DFT results

formula & system & theory & remark & length of the breaking Cu-O bond in the transition state [Å] & transition-state imaginary-mode wavenumber with immobile slab atoms, sign dropped [cm^-1] & net Bader charge of the adsorbate at the transition state [e] & zero-point energy correction to the forward activation energy [eV] \\
\hline
the reaction Cu(acac)2* → Cu(acac)* + acac* on Al-terminated θ-CuAl2(001) precovered with 21.9 Cu per nm² & 1.83 nm² cell, acac: acetylacetonate & rev-vdW-DF2 & the barrier may be far too high, as the path may not begin at the reactant's lowest pose; the surface itself rearranges; counts from the reactant's rearranged layer; the layer is metastable & 2.56 & 48 & -0.95 & 0.01 \\